Computed values

At the r2SCAN level, a substitutional titanium impurity at the platinum site in PtTe$_{2}$ (space group P$\bar{3}$m1) (16.7% Ti-doped) shows a unit-cell parameter a of 4.026 angstrom, a unit cell dimension c of 5.774 angstrom, a mean distance between the dopant and its 6 nearest neighbours of 2.790 angstrom and a per-atom volume change ΔV/V$_{0}$ of 3.595 %.